Relaxed structures from a DFT study of these cases:
- C on O's site with added H near the interface of amorphous Al2O3 on amorphous InGaZnO4
- C on O's site near the interface of amorphous Al2O3 on amorphous InGaZnO4

They can include metastable forms and reference structures, such as a clean host or a free molecule. Learned potentials proposed many of the starting structures, and made any amorphous part.

A periodic cell (Al52CGa20HIn20O157Zn20, charge +3), relaxed in HSE06:
271
Lattice="11 0 0 0 11 0 0 0 25.6374" pbc="T T T"
O 7.553 9.454 0.23
O 0.247 9.897 0.23
Ga 8.307 3.729 0.299
In 2.588 3.934 0.517
Zn 6.936 0.229 0.678
Zn 3.545 0.544 0.687
O 5.675 7.192 0.67
In 9.384 9.057 1.036
Ga 5.688 5.304 1.063
O 8.99 5.3 1.067
In 3.563 7.485 1.096
O 1.386 7.7 1.148
O 5.836 3.226 1.173
In 10.951 6.115 1.153
O 3.839 5.368 1.348
O 9.084 2.661 1.622
Zn 10.992 2.882 1.618
O 0.399 0.948 1.731
O 3.065 2.184 1.695
O 3.288 9.894 1.72
Zn 1.419 9.634 1.817
O 0.916 4.464 2.217
O 5.832 0.299 2.384
O 8.751 10.586 2.439
O 9.617 7.519 2.523
Ga 5.788 2.127 2.564
O 6.376 5.588 2.865
Zn 8.419 5.791 2.888
Ga 10.314 0.308 3.038
O 4.258 7.709 3.106
Ga 2.852 2.03 3.481
Zn 8.859 2.891 3.513
O 0.334 9.715 3.468
In 4.204 9.883 3.567
O 7.136 2.142 3.843
O 1.028 6.7 3.777
O 4.603 2.706 3.897
Zn 4.959 4.713 3.932
Ga 1.313 4.859 4.004
Ga 10.687 7.954 3.957
In 7.323 10.902 4.079
O 9.319 4.587 4.249
Zn 2.851 7.111 4.286
In 5.991 7.352 4.301
O 1.641 3.002 4.408
O 2.916 0.45 4.456
O 10.085 1.462 4.459
O 5.951 9.412 4.507
O 3.196 5.178 4.613
Zn 1.47 10.095 5.005
O 7.854 6.943 5.056
O 2.916 8.848 5.149
Ga 5.845 2.478 5.429
O 8.682 10.009 5.421
O 6.182 4.312 5.543
Zn 0.203 2.893 5.747
O 10.626 8.126 5.76
O 6.618 0.907 5.92
In 8.286 5.063 5.935
O 0.87 4.864 5.961
O 4.987 6.87 6.132
In 9.726 0.471 6.362
In 2.818 4.049 6.395
Zn 2.928 0.926 6.522
O 4.281 2.416 6.575
In 8.639 8.237 6.586
Zn 0.298 6.534 6.719
O 0.71 10.701 6.671
In 3.79 8.309 6.958
O 1.69 2.421 7.2
O 9.929 2.44 7.15
Zn 5.713 5.409 7.265
O 4.126 10.495 7.302
O 9.411 6.318 7.357
O 1.724 7.669 7.639
In 6.366 10.812 7.607
O 7.535 4.377 7.784
O 7.038 8.84 7.836
Ga 0.79 9.28 7.838
O 8.448 0.37 8.067
O 4.04 4.453 8.124
In 8.209 2.518 8.473
Ga 4.512 2.602 8.487
O 6.181 1.842 8.64
O 10.113 9.006 8.62
In 0.444 2.683 8.875
Zn 8.703 5.445 8.985
O 4.089 8.389 9.035
Ga 3.761 10.377 9.15
O 5.855 6.161 9.152
O 1.914 9.814 9.249
O 3.494 1.338 9.443
O 9.644 3.732 9.634
In 6.162 8.151 9.597
Zn 2.281 7.698 9.728
Ga 4.451 5.237 9.847
O 5.598 10.339 9.826
In 9.385 10.8 9.823
O 0.031 0.969 9.953
O 1.805 3.768 10.111
Ga 10.014 7.851 10.114
O 8.386 6.981 10.191
O 0.513 6.848 10.369
Zn 6.239 1.166 10.503
O 8.184 1.444 10.504
O 4.676 3.504 10.516
O 3.253 6.272 10.819
Zn 1.5 10.914 10.78
Ga 3.044 2.645 10.996
O 9.874 9.356 11.274
In 0.966 5.12 11.474
In 9.245 2.812 11.623
O 2.944 9.606 11.699
O 2.175 1.312 11.823
Zn 7.695 6.273 11.942
Zn 4.752 10.251 11.948
O 5.751 5.817 12.045
O 5.664 8.473 12.034
Ga 4.397 7.033 12.145
O 5.459 1.01 12.225
O 0.047 3.372 12.334
O 8.428 4.557 12.431
Zn 5.219 4.059 12.538
O 3.362 3.578 12.907
O 8.25 7.81 13.121
Ga 9.819 8.831 13.051
Ga 2.289 9.065 13.344
O 8.4 1.628 13.412
O 0.557 8.173 13.363
O 0.523 5.45 13.496
O 3.292 7.414 13.473
Ga 1.885 1.392 13.611
Ga 6.545 1.41 13.654
Ga 6.656 8.523 13.736
O 6.397 3.308 13.815
H 4.213 2.024 13.903
C 3.341 2.664 14.001
O 1.516 10.66 14.034
Al 0.033 3.809 14.1
Al 7.93 4.141 14.053
O 6.578 10.294 14.183
O 0.326 1.991 14.459
Al 0.643 6.833 14.522
O 9.607 9.855 14.54
In 9.55 0.88 14.959
O 9.417 3.74 14.995
O 7.483 5.603 14.974
O 3.15 9.181 15.132
O 5.816 7.641 15.217
O 3.502 3.293 15.288
Al 3.637 7.465 15.33
O 5.703 1.365 15.435
O 4.181 5.73 15.381
O 10.209 7.133 15.508
O 1.967 6.665 15.606
O 1.032 4.043 15.673
Al 5.855 5.763 15.785
Al 1.999 10.337 15.776
Al 2.61 4.97 15.897
Al 6.412 10.832 15.854
Al 9.891 8.876 16.002
Al 8.651 6.451 16.059
Al 1.06 2.335 16.206
O 2.202 1.032 16.252
Al 4.876 2.668 16.304
O 8.059 0.212 16.4
O 8.265 8.2 16.408
O 0.447 9.644 16.44
O 10.4 1.851 16.745
O 5.814 4.123 16.654
Al 9.52 3.445 16.847
O 5.573 9.682 16.842
Al 6.574 8.179 16.977
O 8.878 5.106 17.214
O 3.922 7.639 17.276
O 7.932 2.786 17.415
O 6.672 6.362 17.371
O 2.732 10.186 17.624
Al 7.197 4.397 17.695
O 2.513 5.123 17.706
O 4.321 1.982 17.831
Al 4.176 9.271 17.842
Al 7.931 1.11 17.924
O 1.515 2.594 18.031
Al 2.662 1.09 18.12
Al 0.967 9.579 18.163
Al 2.722 6.795 18.287
O 10.301 3.528 18.538
O 1.401 7.924 18.54
O 6.456 0.486 18.631
Al 1.2 4.306 18.667
O 10.236 9.095 18.685
Al 10.865 1.791 18.77
O 6.764 8.461 18.752
O 0.901 0.231 18.854
O 9.318 0.835 18.946
O 0.154 5.737 18.881
Al 7.229 6.778 19.228
Al 9.482 5.058 19.271
O 8.976 6.821 19.346
Al 10.732 7.428 19.309
Al 5.13 1.522 19.435
O 7.457 4.783 19.387
O 4.531 9.331 19.621
Al 9.474 10.27 19.749
O 3.39 0.906 19.808
Al 6.361 9.931 19.828
O 3.454 6.683 19.902
O 1.922 4.226 20.338
O 5.986 2.805 20.439
O 5.937 6.391 20.39
O 0.485 1.924 20.494
O 7.97 10.141 20.545
Al 4.813 7.754 20.737
Al 0.965 0.193 20.775
Al 6.133 4.624 20.836
O 5.561 0.36 20.866
O 2.086 9.779 20.852
Al 3.776 10.511 20.927
O 9.794 4.701 20.979
O 0.132 7.458 21.027
Al 2.962 5.477 21.081
O 10.445 10.371 21.151
Al 1.336 3.015 21.51
O 6.158 8.791 21.462
O 4.38 4.568 21.669
Al 6.587 1.658 21.822
Al 1.671 8.169 21.796
Al 0.072 5.777 21.867
O 3.588 8.188 22.011
O 1.836 6.265 22.176
Al 7.562 9.599 22.173
O 8.251 2.341 22.255
O 7.185 4.854 22.325
Al 8.864 4.192 22.414
O 2.709 2.436 22.514
O 1.002 0.46 22.576
O 0.481 3.995 22.659
O 3.87 10.928 22.748
Al 4.144 3.363 22.945
Al 10.601 10.228 22.925
O 6.974 0.102 23.013
O 9.043 9.063 23.017
O 5.606 2.392 23.137
O 9.783 5.928 23.116
Al 2.478 0.838 23.329
O 0.768 8.843 23.292
O 5.023 6.436 23.649
Al 4.136 7.899 23.647
Al 6.574 5.753 23.731
Al 5.342 10.829 23.745
Al 9.269 7.449 23.783
Al 8.695 1.713 23.867
O 9.985 0.524 24.201
O 9.328 3.523 24.201
O 7.572 7.156 24.21
O 5.353 9.121 24.242
Al 0.112 3.918 24.342
O 4.057 3.457 24.709
O 2.837 8.062 24.805
O 2.15 0.51 24.986
Al 5.717 2.634 25.028
Al 1.041 8.381 25.024
O 6.697 4.607 25.116
O 5.197 0.799 25.244
O 7.504 1.955 25.185
O 1.012 5.114 25.246
O 10.269 7.644 25.242
Al 6.532 8.207 25.199
O 0.594 2.558 25.346
Al 0.436 0.732 25.497

A periodic cell (Al52CGa20HIn20O157Zn20, charge +3), relaxed in HSE06:
271
Lattice="11 0 0 0 11 0 0 0 25.6374" pbc="T T T"
O 7.562 9.455 0.232
O 0.243 9.897 0.229
Ga 8.3 3.727 0.304
In 2.587 3.938 0.524
Zn 6.931 0.225 0.672
Zn 3.546 0.54 0.685
O 5.674 7.195 0.656
In 9.39 9.05 1.039
Ga 5.691 5.312 1.067
O 8.987 5.295 1.072
In 10.95 6.114 1.143
In 3.565 7.492 1.093
O 1.385 7.699 1.137
O 5.86 3.227 1.18
O 3.841 5.375 1.343
O 9.081 2.657 1.627
Zn 10.991 2.88 1.622
O 0.398 0.945 1.733
O 3.079 2.18 1.694
O 3.301 9.879 1.712
Zn 1.428 9.632 1.807
O 0.926 4.462 2.208
O 5.845 0.283 2.387
O 9.639 7.505 2.518
O 8.771 10.562 2.466
Ga 5.804 2.11 2.56
O 6.386 5.584 2.868
Zn 8.432 5.778 2.902
Ga 10.334 0.293 3.052
O 4.284 7.703 3.106
Ga 2.874 2.015 3.482
Zn 8.87 2.87 3.52
O 0.36 9.702 3.468
In 4.225 9.873 3.561
O 1.064 6.691 3.772
O 7.15 2.107 3.851
O 4.627 2.69 3.893
Ga 10.715 7.937 3.947
Zn 4.995 4.693 3.954
Ga 1.346 4.852 3.995
In 7.348 10.882 4.103
O 9.335 4.564 4.257
Zn 2.884 7.099 4.294
In 6.011 7.339 4.317
O 2.927 0.43 4.447
O 1.657 2.998 4.387
O 10.102 1.446 4.474
O 5.968 9.402 4.52
O 3.227 5.165 4.62
O 7.885 6.924 5.045
Zn 1.487 10.057 5.015
O 2.952 8.834 5.156
Ga 5.884 2.451 5.422
O 8.703 10.007 5.46
O 6.209 4.284 5.559
Zn 0.212 2.885 5.713
O 10.654 8.114 5.747
In 8.307 5.047 5.946
O 6.672 0.902 5.973
O 0.901 4.858 5.959
O 5.022 6.839 6.159
In 9.749 0.469 6.399
In 2.842 4.037 6.4
Zn 2.923 0.877 6.527
O 4.292 2.38 6.531
In 8.675 8.213 6.59
Zn 0.334 6.533 6.715
O 0.748 10.697 6.681
In 3.848 8.312 6.964
O 9.929 2.464 7.134
O 1.708 2.407 7.167
Zn 5.747 5.399 7.328
O 4.154 10.477 7.316
O 9.452 6.303 7.36
O 1.759 7.677 7.627
In 6.45 10.774 7.65
O 7.552 4.394 7.802
O 7.076 8.774 7.836
Ga 0.824 9.291 7.869
O 8.508 0.384 8.129
O 4.085 4.387 8.173
Ga 4.553 2.545 8.392
In 8.212 2.527 8.515
O 10.157 9.028 8.649
O 6.207 1.879 8.708
In 0.425 2.715 8.809
Zn 8.742 5.445 8.995
O 4.146 8.35 9.058
O 5.849 6.13 9.231
Ga 3.88 10.305 9.181
O 2.002 9.783 9.259
O 3.509 1.334 9.396
O 9.662 3.725 9.627
Zn 2.286 7.679 9.666
In 6.227 8.136 9.651
O 5.723 10.352 9.727
O 0.154 0.977 9.923
Ga 4.464 5.199 9.931
In 9.451 10.864 9.919
O 1.776 3.792 10.033
Ga 10.003 7.861 10.129
O 8.381 6.961 10.206
O 0.53 6.896 10.361
Zn 6.282 1.139 10.577
O 8.223 1.479 10.566
Zn 1.691 10.967 10.716
Ga 2.997 2.597 10.783
O 4.56 3.56 10.755
O 3.191 6.265 10.845
O 9.766 9.334 11.289
In 1.184 5.239 11.485
In 9.372 2.85 11.633
O 3.051 9.755 11.773
O 2.207 1.418 11.868
Zn 7.612 6.212 11.924
O 5.687 8.433 11.942
Ga 4.34 7.099 12.149
O 5.423 1.061 12.232
O 5.641 5.822 12.152
O 0.118 3.621 12.376
O 8.251 4.457 12.373
Zn 4.869 10.269 12.379
Zn 5.023 4.135 12.786
O 10.096 1.218 12.922
Ga 0.892 1.315 13.097
Ga 9.747 8.891 13.077
O 8.243 7.728 13.151
O 3.025 3.94 13.281
O 0.532 8.359 13.383
Ga 2.259 9.233 13.35
O 0.739 5.697 13.507
O 3.271 7.546 13.492
Ga 5.916 2.164 13.639
Ga 6.636 8.409 13.719
H 3.369 2.056 14.001
O 7.749 2.315 14.045
O 1.414 10.836 14.034
Al 0.222 4.148 14.126
Al 8.034 4.078 14.055
O 6.245 10.14 14.058
C 2.861 3.004 14.186
O 1.447 2.657 14.32
Al 0.679 7.05 14.558
O 9.426 9.884 14.565
In 9.181 0.96 14.801
O 9.605 4.027 14.867
O 7.399 5.491 14.968
O 3.088 9.322 15.121
O 5.762 7.612 15.222
Al 3.629 7.583 15.343
O 5.335 1.431 15.354
O 4.091 5.793 15.425
O 3.203 3.394 15.545
O 10.18 7.205 15.464
Al 6.168 10.894 15.639
O 1.942 6.875 15.715
Al 1.907 10.471 15.745
Al 5.776 5.758 15.804
O 0.865 4.31 15.946
Al 2.506 5.179 16.029
Al 8.636 6.446 15.965
Al 9.819 8.926 16.01
O 10.492 1.974 16.225
Al 1.234 2.519 16.228
O 7.799 0.264 16.264
O 2.201 1.081 16.35
Al 4.681 2.695 16.407
O 8.208 8.176 16.375
O 0.401 9.682 16.422
O 5.747 4.087 16.64
Al 9.65 3.536 16.693
O 5.52 9.747 16.796
Al 6.519 8.219 16.941
O 8.011 2.809 17.226
O 8.878 5.144 17.157
O 3.925 7.715 17.297
O 6.609 6.359 17.358
Al 7.22 4.373 17.601
O 2.686 10.201 17.678
Al 7.855 1.147 17.799
O 2.53 5.22 17.812
O 4.243 2.008 17.939
Al 4.166 9.349 17.851
O 1.477 2.632 18.08
Al 0.936 9.595 18.142
Al 2.6 1.071 18.191
Al 2.733 6.897 18.342
O 10.26 3.5 18.459
O 6.433 0.559 18.647
O 1.357 7.948 18.568
Al 1.178 4.367 18.671
O 6.731 8.495 18.713
O 10.191 9.109 18.652
O 9.319 0.844 18.751
Al 10.854 1.838 18.846
O 0.859 0.259 18.87
O 0.088 5.741 18.868
Al 9.425 5.049 19.237
Al 7.19 6.787 19.157
O 7.444 4.74 19.316
O 8.928 6.822 19.337
Al 10.677 7.438 19.302
Al 5.091 1.534 19.495
O 4.528 9.365 19.628
Al 9.461 10.328 19.691
Al 6.353 9.969 19.807
O 3.327 0.903 19.89
O 3.456 6.742 19.946
O 1.892 4.267 20.352
O 5.938 6.391 20.356
O 0.454 1.948 20.534
O 5.966 2.816 20.467
O 7.964 10.214 20.511
Al 4.837 7.773 20.744
Al 0.969 0.203 20.782
Al 6.134 4.631 20.811
O 5.543 0.366 20.887
O 9.779 4.686 20.948
O 2.053 9.767 20.851
O 0.103 7.462 21.016
Al 3.751 10.479 20.966
Al 2.959 5.503 21.091
O 10.416 10.425 21.12
O 6.191 8.8 21.435
Al 1.333 3.045 21.524
O 4.368 4.58 21.667
Al 6.585 1.669 21.831
Al 0.055 5.784 21.842
Al 1.653 8.176 21.785
O 3.607 8.256 22.01
Al 7.577 9.631 22.139
O 1.827 6.299 22.174
O 8.249 2.352 22.251
O 7.176 4.863 22.309
Al 8.859 4.208 22.403
O 2.695 2.459 22.531
O 1.004 0.457 22.575
O 0.466 4.023 22.659
O 3.861 10.941 22.771
Al 4.143 3.376 22.949
Al 10.589 10.24 22.903
O 6.979 0.114 23.009
O 9.042 9.075 22.99
O 5.601 2.396 23.147
O 9.758 5.936 23.084
Al 2.47 0.854 23.339
O 0.752 8.85 23.28
O 5.022 6.461 23.616
Al 4.136 7.927 23.644
Al 6.568 5.764 23.718
Al 5.346 10.845 23.746
Al 9.264 7.46 23.762
Al 8.696 1.725 23.863
O 9.983 0.53 24.191
O 9.322 3.535 24.199
O 7.571 7.163 24.203
O 5.359 9.138 24.244
Al 0.105 3.922 24.344
O 4.057 3.468 24.716
O 2.833 8.074 24.797
O 2.142 0.517 24.993
Al 5.719 2.646 25.032
Al 1.035 8.385 25.012
O 6.686 4.614 25.108
O 7.506 1.961 25.183
O 1.012 5.115 25.241
O 10.265 7.644 25.226
Al 6.538 8.215 25.193
O 5.202 0.807 25.252
O 0.582 2.558 25.345
Al 0.427 0.732 25.497

A periodic cell (Al52CGa20HIn20O157Zn20, charge +2, net moment 1 μB), relaxed in HSE06:
271
Lattice="11 0 0 0 11 0 0 0 25.6374" pbc="T T T"
Ga 8.268 3.713 0.286
O 7.582 9.441 0.284
O 0.233 9.897 0.277
In 2.572 3.918 0.498
Zn 6.846 0.2 0.566
Zn 3.552 0.492 0.638
O 5.686 7.189 0.673
Ga 5.672 5.283 1.028
O 8.992 5.292 1.009
In 10.956 6.111 1.065
In 3.543 7.493 1.097
O 1.374 7.693 1.119
In 9.407 9.039 1.128
O 5.857 3.167 1.183
O 3.831 5.365 1.331
O 3.062 2.164 1.603
O 9 2.652 1.616
O 3.336 9.758 1.551
Zn 10.916 2.855 1.654
O 0.355 0.931 1.759
Zn 1.472 9.627 1.838
O 5.691 0.219 2.186
O 0.863 4.46 2.178
Ga 5.793 1.998 2.543
O 9.769 7.443 2.525
O 6.415 5.502 2.807
O 8.86 10.363 2.764
Zn 8.539 5.687 2.86
O 4.35 7.748 3.091
Ga 10.429 0.229 3.171
Ga 2.855 1.935 3.387
In 4.393 9.897 3.37
Zn 8.751 2.751 3.517
O 0.533 9.692 3.566
O 1.292 6.726 3.773
O 7.08 1.86 3.884
O 4.604 2.595 3.871
Zn 4.99 4.609 3.893
Ga 1.374 4.856 3.918
Ga 10.904 7.904 3.926
In 6.189 7.315 3.994
O 3 0.281 4.119
O 9.182 4.46 4.249
O 1.68 2.935 4.323
O 10.017 1.469 4.424
Zn 3.086 7.088 4.524
In 7.634 10.888 4.519
O 3.239 5.102 4.578
O 6.08 9.4 4.607
O 7.988 6.973 4.928
Zn 1.778 10.084 5.091
O 3.215 8.823 5.339
Ga 5.718 2.28 5.458
O 6.194 4.089 5.459
Zn -0.001 2.71 5.565
O 10.725 8.012 5.719
O 0.708 4.728 5.763
O 5.227 6.744 5.824
In 8.175 5.069 5.899
O 8.936 10.182 5.977
O 6.623 0.874 6.182
In 2.649 3.85 6.205
In 4.909 8.646 6.537
O 4.131 2.326 6.605
Zn 0.257 6.363 6.65
In 8.77 8.204 6.556
O 1.14 10.527 6.891
Zn 5.507 5.215 6.97
O 1.374 2.401 7.083
O 9.665 2.36 7.207
Zn 2.724 0.855 7.267
O 9.341 6.259 7.297
In 10.047 0.188 7.407
O 6.875 8.766 7.641
O 4.319 10.457 7.585
O 1.696 7.172 7.714
O 7.27 4.575 7.807
O 3.845 4.666 7.872
Ga 1.142 8.897 7.899
In 6.424 10.905 8.003
O 10.35 9.046 8.431
In 7.994 2.645 8.491
Ga 4.345 2.862 8.453
O 8.337 0.336 8.721
O 5.988 1.958 8.711
In 0.166 3.006 8.691
O 4.425 7.849 8.654
Zn 3.058 6.352 8.838
Zn 8.557 5.619 8.985
O 3.055 1.653 9.174
Ga 3.932 9.585 9.21
O 2.13 9.633 9.349
O 10.878 0.99 9.398
O 9.416 3.917 9.591
In 6.372 7.931 9.586
O 1.518 4.051 9.873
Zn 1.624 0.336 9.992
O 8.419 7.363 9.991
O 5.569 9.964 10.044
Ga 10.097 8.172 10.056
O 4.47 3.43 10.336
O 6.35 5.951 10.377
O 0.312 6.962 10.514
In 9.271 0.393 10.649
Zn 5.868 1.827 10.645
O 7.845 1.954 10.719
Ga 2.684 2.861 10.747
O 3.508 6.22 10.843
Ga 4.99 5.013 11.161
O 9.867 9.553 11.333
O 1.855 1.41 11.548
In 0.887 5.337 11.492
In 9.026 3.286 11.679
Zn 7.755 6.616 11.78
Ga 3.987 7.629 11.944
O 3.326 9.37 11.903
O 5.785 8.064 12.131
O 5.152 1.165 12.21
Zn 5.144 10.269 12.188
O 10.851 3.744 12.328
O 2.561 3.968 12.404
O 8.328 4.986 12.505
O 9.922 1.19 12.649
Ga 0.771 1.303 13.005
C 5.293 4.247 13.033
H 2.113 3.384 13.061
O 8.291 7.971 13.143
Ga 9.799 9.061 13.131
Ga 2.155 9.268 13.33
Ga 5.676 2.326 13.521
O 3.269 7.163 13.54
O 0.521 8.328 13.456
Zn 3.486 5.201 13.641
O 0.753 5.644 13.665
O 7.548 2.603 13.777
Ga 6.637 8.421 13.812
O 6.063 4.972 13.862
O 1.425 10.86 13.93
O 6.205 10.194 13.981
Al 0.065 4.09 14.137
Al 7.901 4.409 14.107
O 1.097 2.63 14.214
O 9.492 10.125 14.585
In 9.085 1.283 14.743
Al 0.615 7.036 14.692
O 9.458 3.851 14.855
O 3.023 9.245 15.015
O 5.228 1.602 15.22
O 7.679 5.793 15.187
O 5.718 7.641 15.26
Al 3.591 7.559 15.412
Al 6.07 0.038 15.54
O 4.059 5.771 15.502
Al 5.872 5.765 15.632
O 10.184 7.366 15.648
Al 1.934 10.503 15.692
O 3.04 3.507 15.791
O 1.92 6.841 15.81
Al 1.373 2.572 16.049
O 0.654 4.324 16.044
Al 9.816 9.127 16.038
O 7.685 0.491 16.129
Al 2.398 5.124 16.211
O 2.268 1.088 16.27
O 10.512 1.949 16.307
Al 8.672 6.664 16.317
Al 4.571 2.844 16.377
O 8.185 8.432 16.424
O 0.453 9.755 16.388
O 5.819 4.145 16.557
Al 9.806 3.611 16.708
O 5.481 9.844 16.723
Al 6.485 8.305 16.933
O 8.083 2.892 17.25
O 8.993 5.191 17.274
O 3.92 7.758 17.311
O 6.714 6.451 17.357
Al 7.27 4.438 17.568
O 2.709 10.227 17.619
Al 7.856 1.224 17.749
O 4.305 2.032 17.893
O 2.481 5.264 17.944
Al 4.188 9.402 17.857
O 1.512 2.632 18.033
Al 2.631 1.132 18.122
Al 0.961 9.633 18.1
Al 2.722 6.945 18.384
O 10.33 3.535 18.514
O 6.466 0.586 18.633
O 1.362 8.007 18.59
O 10.192 9.15 18.584
O 9.318 0.847 18.684
Al 10.89 1.829 18.712
Al 1.124 4.34 18.724
O 6.65 8.553 18.708
O 0.877 0.259 18.838
O 0.1 5.792 18.94
Al 9.424 5.102 19.214
Al 7.164 6.84 19.156
O 7.417 4.806 19.304
O 8.913 6.906 19.288
Al 10.681 7.495 19.306
Al 5.116 1.579 19.453
O 4.506 9.414 19.636
Al 9.457 10.357 19.645
O 3.35 0.948 19.83
Al 6.345 10.025 19.806
O 3.454 6.778 19.972
O 5.978 2.857 20.44
O 1.871 4.257 20.386
O 5.937 6.445 20.379
O 0.445 1.952 20.462
O 7.97 10.21 20.484
Al 0.946 0.227 20.739
Al 6.141 4.671 20.795
Al 4.82 7.814 20.763
O 5.549 0.417 20.868
O 9.733 4.758 20.935
O 2.055 9.808 20.854
Al 3.733 10.55 20.923
O 0.081 7.529 21.029
Al 2.936 5.511 21.086
O 10.405 10.428 21.087
O 6.167 8.854 21.445
Al 1.286 3.018 21.519
O 4.362 4.607 21.65
Al 6.585 1.714 21.804
Al 0.024 5.82 21.815
Al 1.65 8.208 21.796
O 3.587 8.25 22.032
Al 7.587 9.649 22.118
O 8.257 2.362 22.229
O 1.788 6.304 22.158
O 7.179 4.875 22.304
Al 8.87 4.217 22.396
O 0.973 0.513 22.534
O 2.675 2.48 22.534
O 0.371 3.977 22.638
O 3.839 10.959 22.728
Al 4.133 3.397 22.926
Al 10.582 10.265 22.878
O 6.982 0.129 22.985
O 9.037 9.086 22.974
O 5.6 2.434 23.112
O 9.758 5.957 23.09
Al 2.444 0.863 23.32
O 0.756 8.902 23.287
O 5.024 6.46 23.633
Al 6.571 5.765 23.714
Al 4.131 7.92 23.656
Al 5.334 10.831 23.675
Al 8.679 1.715 23.842
Al 9.258 7.479 23.764
O 9.969 0.522 24.18
O 9.287 3.532 24.2
O 7.568 7.167 24.206
O 5.365 9.14 24.245
Al 0.076 3.889 24.337
O 4.057 3.487 24.693
O 2.813 8.047 24.778
O 2.105 0.505 24.967
Al 5.697 2.636 25.007
Al 1.03 8.414 25.018
O 7.477 1.934 25.147
O 6.664 4.599 25.1
O 5.161 0.811 25.151
O 1.022 5.084 25.193
O 10.258 7.67 25.22
Al 6.544 8.216 25.208
O 0.527 2.542 25.367
Al 0.406 0.721 25.523
